Calculated properties

According to transition-state theory with Eckart tunneling on ωB97M-V//ωB97X-D3(BJ), B(CH3)3 + HI → BI(CH3)2 + CH4 (gas-phase protonolysis) (remark: this method missed its lab check on rates) has a log10 of the rate constant in cm³ molecule⁻¹ s⁻¹ (100 °C, high-pressure limit) of -24.3, a log10 of the rate constant in cm³ molecule⁻¹ s⁻¹ (200 °C, high-pressure limit) of -22.0, a log10 of the rate constant in cm³ molecule⁻¹ s⁻¹ (300 °C, high-pressure limit) of -20.4 and a log10 of the rate constant in cm³ molecule⁻¹ s⁻¹ (400 °C, high-pressure limit) of -19.3. At the transition-state theory with Eckart tunneling on CCSD(T)//ωB97X-D3(BJ) level, the vapor-phase protolysis AlH(CH3)2 + HN(CH3)2 -> AlH(N(CH3)2)(CH3) + CH4 (remark: the same calculation in ωB97M-V missed its lab check on rates) shows a log10 of the rate constant in cm³ molecule⁻¹ s⁻¹ (100 °C, high-pressure limit) of -16.3, a log10 of the rate constant in cm³ molecule⁻¹ s⁻¹ (200 °C, high-pressure limit) of -15.9, a log10 of the rate constant in cm³ molecule⁻¹ s⁻¹ (300 °C, high-pressure limit) of -15.7 and a log10 of the rate constant in cm³ molecule⁻¹ s⁻¹ (400 °C, high-pressure limit) of -15.5. At the transition-state theory with Eckart tunneling on r²SCAN-D4//ωB97X-D3(BJ) level, the ligand redistribution SiHF3(g) + AlH3(g) → SiH2F2(g) + AlH2F(g) (remark: not checked against measurements; overstated, as the saddle lies below the reactants) shows a log10 of the rate constant in cm³ molecule⁻¹ s⁻¹ (100 °C, high-pressure limit) of -12.3, a log10 of the rate constant in cm³ molecule⁻¹ s⁻¹ (200 °C, high-pressure limit) of -12.5, a log10 of the rate constant in cm³ molecule⁻¹ s⁻¹ (300 °C, high-pressure limit) of -12.6 and a log10 of the rate constant in cm³ molecule⁻¹ s⁻¹ (400 °C, high-pressure limit) of -12.6. At the transition-state theory with Eckart tunneling on ωB97M-V//ωB97X-D3(BJ) level, the gas-phase protolysis Al(CH3)ClF + HF → AlClF2 + CH4 (remark: this method missed its lab check on rates; overstated, as the saddle lies below the reactants) shows a log10 of the rate constant in cm³ molecule⁻¹ s⁻¹ (100 °C, high-pressure limit) of -11.0, a log10 of the rate constant in cm³ molecule⁻¹ s⁻¹ (200 °C, high-pressure limit) of -11.5, a log10 of the rate constant in cm³ molecule⁻¹ s⁻¹ (300 °C, high-pressure limit) of -11.7 and a log10 of the rate constant in cm³ molecule⁻¹ s⁻¹ (400 °C, high-pressure limit) of -11.9. At the transition-state theory with Eckart tunneling on PW6B95-D3(BJ)//ωB97X-D3(BJ) level, the gas-phase protolysis MoOCl3 + (CH3)3CNH2 → MoO((CH3)3CNH)Cl2 + HCl (remark: the same calculation in ωB97M-V missed its lab check on rates; the pair may be trapped as a complex) shows a log10 of the rate constant in cm³ molecule⁻¹ s⁻¹ (100 °C, high-pressure limit) of -19.2, a log10 of the rate constant in cm³ molecule⁻¹ s⁻¹ (200 °C, high-pressure limit) of -18.5, a log10 of the rate constant in cm³ molecule⁻¹ s⁻¹ (300 °C, high-pressure limit) of -18.0 and a log10 of the rate constant in cm³ molecule⁻¹ s⁻¹ (400 °C, high-pressure limit) of -17.6. According to transition-state theory with Eckart tunneling on r²SCAN-D4//ωB97X-D3(BJ), the gas-phase protolysis TaFI4 + HF → TaF2I3 + HI (remark: the same calculation in ωB97M-V missed its lab check on rates) has a log10 of the rate constant in cm³ molecule⁻¹ s⁻¹ (100 °C, high-pressure limit) of -11.8, a log10 of the rate constant in cm³ molecule⁻¹ s⁻¹ (200 °C, high-pressure limit) of -12.0, a log10 of the rate constant in cm³ molecule⁻¹ s⁻¹ (300 °C, high-pressure limit) of -12.2 and a log10 of the rate constant in cm³ molecule⁻¹ s⁻¹ (400 °C, high-pressure limit) of -12.2. According to transition-state theory with Eckart tunneling on r²SCAN-D4//ωB97X-D3(BJ), SiHI2N(CH3)2 + HI → SiI3N(CH3)2 + H2 (gas-phase protonolysis) (remark: the same calculation in ωB97M-V missed its lab check on rates) has a log10 of the rate constant in cm³ molecule⁻¹ s⁻¹ (100 °C, high-pressure limit) of -32.0, a log10 of the rate constant in cm³ molecule⁻¹ s⁻¹ (200 °C, high-pressure limit) of -28.2, a log10 of the rate constant in cm³ molecule⁻¹ s⁻¹ (300 °C, high-pressure limit) of -25.7 and a log10 of the rate constant in cm³ molecule⁻¹ s⁻¹ (400 °C, high-pressure limit) of -23.9. At the transition-state theory with Eckart tunneling on r²SCAN-D4//ωB97X-D3(BJ) level, the ligand redistribution RhCl(PF3)2(g) + SiH2I2(g) → RhI(PF3)2(g) + SiH2ClI(g) (remark: not checked against measurements; overstated, as the saddle lies below the reactants) shows a log10 of the rate constant in cm³ molecule⁻¹ s⁻¹ (100 °C, high-pressure limit) of -9.8, a log10 of the rate constant in cm³ molecule⁻¹ s⁻¹ (200 °C, high-pressure limit) of -10.4, a log10 of the rate constant in cm³ molecule⁻¹ s⁻¹ (300 °C, high-pressure limit) of -11.4 and a log10 of the rate constant in cm³ molecule⁻¹ s⁻¹ (400 °C, high-pressure limit) of -12.1.